HSE06 predicts that MnSbS3 (Pnma) has a calculated direct gap Eg^dir of 0.63 eV.